Calculated properties

Formula	Space group	Functional	Result
orthorhombic YScPdGa	Amm2	r²SCAN	mean Y Bader volume 16.3 Å^3; mean Sc Bader volume 12.9 Å^3; mean Pd Bader volume 28.5 Å^3; mean Ga Bader volume 26.8 Å^3
Sr4IrGa	C2/c	r²SCAN	ρ_calc 4.99 g cm⁻³
monoclinic La₂PdIn₂	C2/m	r²SCAN	Re εr at 633 nm wavelength -2.3; ε2 at 633 nm 17
Mo4Fe2Si5	Ibam	r²SCAN	mean Mo Bader volume 14.5 Å^3; mean Fe Bader volume 10.8 Å^3; mean Si Bader volume 13.1 Å^3
orthorhombic SrMg₄Ir	Pmma	r²SCAN	Sr 4d partial density of states at the Fermi level per eV per Sr atom 0.78; Ir 5d partial density of states at the Fermi level per eV per Ir atom 0.40
orthorhombic AcGa	Cmcm	r²SCAN	6d-projected electron count per Ac site in the occupied bands 2.1; occupied Ac 6d band center relative to the Fermi level -1.80 eV; 5f-projected electron count per Ac site in the occupied bands 0.3; occupied Ac 5f band center relative to the Fermi level -1.99 eV; 4s-projected electron count per Ga site in the occupied bands 1.1; occupied Ga 4s band center relative to the Fermi level -5.97 eV
Co2FeF8	Fmm2	r2SCAN+U	distance to the convex hull 62 meV per atom; ρ_calc 4.50 g cm⁻³
tetragonal LiPd₄HgP	P4/mmm	r²SCAN	CIELAB lightness L* 80; CIE 1976 a* coordinate 1; b* 7; chroma (C*ab) 7